{"formula": "free-standing (100) slab of antipolar orthorhombic (Pbca) HfO2 with 5 cation layers", "case": "clean slab, indexed to a 10.0 × 5.2 × 5.0 Å bulk cell", "xc": "HSE06 on r2SCAN+rVV10 geometries", "remark": "this method missed its lab check; the k-mesh can miss a band edge", "ionisation energy I from bulk E_v at the face with higher E_vac [eV]": 8.73, "ionization energy (IE) from the bulk VBM to the lower of the two faces' vacuum levels [eV]": 8.46}
{"formula": "CCCCHO* + O* -> CCCCO* + OH* on Ru (10-11)", "xc": "harmonic transition-state theory on RPBE//rev-vdW-DF2", "common logarithm of the rate constant of the forward reaction in s⁻¹ per site, at 200 °C and unit coverages": -4.6, "common logarithm of the rate constant of the forward reaction in s⁻¹ per site, at 300 °C and unit coverages": -1.3, "common logarithm of the rate constant of the forward reaction in s⁻¹ per site, at 400 °C and unit coverages": 1.0, "log10 of the reverse reaction rate per site in s⁻¹ at unit coverages and 300 °C": 3.3}
{"formula": "Si3Ge (P-4m2) with Te on 6.25% of the Ge sites (7.5×10²⁰ cm⁻³)", "case": "ordered alloy, periodic array of neutral dopants, at the undoped r2SCAN lattice, no spin-orbit coupling", "xc": "TASK on r2SCAN geometries", "remark": "not checked against measurements", "Fermi energy measured from the bottom of the conduction band for rigid filling of the undoped host bands with as many electrons [eV]": 0.611, "rigid-band density of states at the Fermi level of the undoped host at the same electron concentration [per eV per cm³]": 6.1e+21}
{"formula": "Si", "case": "defect pair of F in an interstitial position and F in an interstitial position (F_i–F_i), ground-state structure at each charge state q", "xc": "HSE06", "remark": "the pair may not be bound", "(+2/0) transition level above the valence band [eV]": 0.01, "pressure coefficient of the (+2/0) transition level relative to the valence band maximum [meV/GPa]": -36, "pressure derivative of the (+2/0) level depth below the conduction-band minimum [meV/GPa]": 18}
{"formula": "amorphous Ga2O3 (a-Ga2O3)", "case": "O atom (bonded to 3 Ga; 3.80 Å from the defect) at an O vacancy holding one H (charge +1; as H on metal; the missing O was bonded to 3 Ga; nearest metals Ga at 1.7 Å, Ga at 2.5 Å, Ga at 2.6 Å, Ga at 3.6 Å and Ga at 3.6 Å)", "xc": "HSE06 on r2SCAN geometries", "remark": "such values missed their lab check; a learned potential made the glass; includes a lasting rearrangement of the glass", "nuclear quadrupole coupling constant C_Q of ¹⁷O [MHz]": 4.24}
{"formula": "EtNH2 adsorbed on bare W(110)", "case": "coverage 0.88 per nm², intact", "xc": "r2SCAN+rVV10", "deformation energy of the surface [eV]": 0.13, "adsorbate deformation energy [eV]": 0.02, "interaction energy between the distorted adsorbate and distorted surface [eV]": -1.74, "non-local dispersion part of the adsorption energy [eV]": -0.31}
{"formula": "amorphous InGaZnO_x (In/Ga/Zn molar ratio 4/2/3)", "case": "Zn atom (bonded to 4 O; to 5 O without the defect; 2.72 Å from the defect) at an O vacancy (charge +2; the missing O was bonded to 1 In, 1 Ga and 2 Zn; nearest metals Zn at 2.1 Å, In at 2.5 Å, Ga at 2.6 Å, Zn at 2.7 Å and Zn at 3.5 Å)", "xc": "HSE06 on r2SCAN geometries", "remark": "such values missed their lab check; a learned potential made the glass; includes a lasting rearrangement of the glass", "nuclear quadrupole coupling constant C_Q of ⁶⁷Zn [MHz]": 32.3}
{"formula": "Mo5Si3", "sg": "I4/mcm, no. 140", "case": "randomly distributed substitutional Si on Mo sites, Mo-site fraction 10%, overall site fraction 6.2/100", "xc": "PBEsol", "calculated density [g cm⁻³]": 7.85, "volume change relative to the perfect crystal with the same number of lattice sites (uncertainty at least 0.5 percentage points) [%]": 0.0}
{"formula": "hydroxylated monoclinic ZrO2(-111) (bridging OH density 4.5 nm⁻²)", "case": "loss peak (mostly the O-H stretch of OH bonded to two Zr; the higher in wavenumber of 2 such) in the infrared difference spectrum (after less before, reacting groups only, field normal to the surface, 20 cm-1 line width) of the step O-H* + HfCl4 → O-HfCl3* + HCl, 1.3 nm² per periodic cell", "xc": "r2SCAN+rVV10", "remark": "such values missed their lab check in r2SCAN+rVV10; the product may have lower forms", "harm. freq. [1/cm]": 3779}
{"formula": "the reaction RuCl2(CO)3* + H* → RuCl(CO)3* + HCl* on Ru/Si-terminated CsCl-type RuSi(110)", "xc": "rev-vdW-DF2", "remark": "this method puts whole depositions too far uphill", "energy change of the surface reaction, each species adsorbed on its own [eV]": 0.58}
{"formula": "the gas-phase ion-pair formation e⁻ + CH3CHFCH3 → CH3CFCH3⁺ + H⁻ + e⁻", "case": "parent molecule: 2-fluoropropane", "xc": "r2SCAN-D4//ωB97X-D3(BJ)", "remark": "not checked against measurements", "thermochemical onset at 0 K [eV]": 10.32}
{"formula": "bare C54-phase TiSi2(001)", "case": "tetrakis(dimethylamido)hafnium adsorbed on a full inhibitor layer of acetic acid (bound by AcOH → C2H3O2* + H*; 3.2 per nm²), in-plane cell area 1.57 nm²", "xc": "r2SCAN+rVV10", "remark": "not checked against measurements; the slab has a lower form", "molecular E_ads, negative for exothermic adsorption [eV]": -1.02}
{"formula": "amorphous InGaO_x (In/Ga = 2/1)", "case": "O atom (bonded to 2 In and 1 Ga; 3.06 Å from the defect) at interstitial H (charge -1; as H on metal; nearest metals In at 1.9 Å, In at 2.0 Å, In at 2.4 Å, Ga at 2.7 Å and Ga at 3.2 Å)", "xc": "HSE06 on r2SCAN geometries", "remark": "such values missed their lab check; a learned potential made the glass; usually not the lowest form at this charge", "nuclear quadrupole coupling constant C_Q of ¹⁷O [MHz]": 5.34}
{"formula": "BN", "sg": "F-43m", "case": "O on N's site next to interstitial H, charge 0, atom: O with 3 B at 1.55 Å, part of the defect", "xc": "PBEsol ΔSCF on r2SCAN geometries", "remark": "such values missed their lab check", "O 1s core-level binding energy shift relative to substitutional O on the N site in charge state +1 [eV]": -1.58}
{"formula": "isolated neutral P–Ar atom pair", "case": "lowest unrestricted SCF solution located", "xc": "scalar-relativistic r2SCAN", "S² expectation value at an internuclear distance of 1.6 Å": 0.76, "S² expectation value at an internuclear distance of 1.8 Å": 0.76, "S² expectation value at an internuclear distance of 2 Å": 0.76, "S² expectation value at an internuclear distance of 2.2 Å": 0.76, "S² expectation value at an internuclear distance of 2.4 Å": 3.75, "S² expectation value at an internuclear distance of 2.6 Å": 3.75}
{"formula": "TiO2 (rutile phase, 8-f.u. supercell, 1 Ti replaced with Ge)", "case": "(101) film coherently strained to RuO2, space group P-1, ideal rutile axes, single domain, T = 0 K, constant strain", "xc": "r2SCAN+rVV10 with PBEsol's Born charges and ε∞", "remark": "this method missed its lab check; undoped rutile TiO2 comes out much too soft", "effective dielectric constant perpendicular to the film plane over a ±1 MV/cm field range": 170, "out-of-plane polarization change ΔP_⊥ under an applied field of 1 MV/cm [μC/cm2]": 14.97, "energy-storage density W at 1 MV/cm normal to the film [J/cm³]": 8.15}
{"formula": "gaseous InI2", "case": "name: indium diiodide", "xc": "ωB97M-V//ωB97X-D3(BJ)", "weight of I-centered 5p orbitals in the vertical-ionization hole orbital [%]": 45, "weight of In-centered 5s orbitals in the vertical-ionization hole orbital [%]": 33, "weight of In-centered 5p orbitals in the vertical-ionization hole orbital [%]": 17, "weight of the vertical-ionisation hole orbital outside the span of the occupied free-atom shells [%]": 5, "root-mean-square radius of the orbital emptied on vertical ionisation [angstrom]": 2.4}
{"formula": "amorphous InGaO_x (In/Ga = 1/1)", "case": "O atom (bonded to 1 In and 3 Ga; 3.93 Å from the defect) at interstitial H (charge -1; as a hydroxyl; nearest metals Ga at 2.5 Å, In at 2.6 Å, Ga at 2.8 Å, In at 3.2 Å and In at 3.3 Å)", "xc": "HSE06 on r2SCAN geometries", "remark": "such values missed their lab check; a learned potential made the glass; metals trap two of the electrons, and in HSE06 such forms are almost never as stable as charge +1", "nuclear quadrupole coupling constant C_Q of ¹⁷O [MHz]": -3.35}
{"formula": "low quartz (SiO2)", "case": "defect pair of As replacing Si and an O self-interstitial (As_Si–O_i), ground-state structure at each charge state q", "xc": "r²SCAN", "remark": "the supercell may bias an open shell's anisotropy; not checked against measurements", "lowest principal elastic dipole moment at charge 0 (positive sign: defect expands the lattice) [eV]": 2.5, "second-largest principal component of the elastic dipole tensor for charge state 0 (positive if the defect expands the lattice) [eV]": 3.1, "largest principal value of the elastic dipole tensor in charge state 0 (positive for lattice expansion) [eV]": 4.9}
{"formula": "reaction PtCl2(CO)2(g) + 2 SiH3N(CH3)2(g) → PtSi(s) + 2 CH3NCH2(g) + SiCl2(g) + 2 CO(g) + 4 H2(g)", "xc": "rev-vdW-DF2", "remark": "this method missed its lab check, putting depositions too far uphill", "E_elec(products) − E_elec(reactants) [eV]": 2.40, "reaction free energy at 200 °C with each gas at 1 bar [eV]": -1.94, "reaction free energy at 300 °C with each gas at 1 bar [eV]": -2.72, "reaction free energy at 400 °C with each gas at 1 bar [eV]": -3.50}
{"formula": "Dy-doped wurtzite GaN with Dy on 25% of cation sites", "case": "fully relaxed, single Ga36Dy12N48 SQS", "xc": "r²SCAN", "remark": "not checked against measurements", "static relative permittivity ε_r normal to c at constant strain": 11.10, "ε_zz (static, z ∥ c) at constant strain": 13.46}
{"formula": "GaAs", "sg": "F-43m", "case": "antiphase boundary on (110), after sliding sideways from the ideal structure, under 2% compressive biaxial strain in the plane, repeated every 30 Å", "xc": "HSE06 on r2SCAN geometries", "remark": "not checked against measurements", "computed band-gap shrinkage [eV]": 0.321, "valence band edge shift with respect to the perfect crystal [eV]": 0.140, "conduction band minimum relative to that of the pristine bulk [eV]": -0.182, "computed E_g without the fault [eV]": 1.473}
{"formula": "gaseous Al(allyl)Me2", "case": "name: (allyl)dimethylaluminium", "xc": "ωB97M-V//ωB97X-D3(BJ)", "cation relaxation energy (E_relaxed − E_neutral geometry) [eV]": -0.81}
{"formula": "TaSi2", "sg": "P6222, no. 180", "case": "vacancy-mediated Au diffusion, on the Si sublattice, in a pair with one Si vacancy", "xc": "RPBE on r2SCAN geometries", "remark": "not checked against measurements; activation energies built on it missed their lab check", "migration energy in the (001) plane [eV]": 0.83, "E_m (3D), upper bound [eV]": 0.89, "maximum saddle-point energy of the dopant-moving jumps, with the lowest dopant–vacancy pair as zero [eV]": 0.75}